Q: What does PBEsol give for Ga6AlAsSb6 in R3m?
A: The formation enthalpy is -0.13 eV per atom.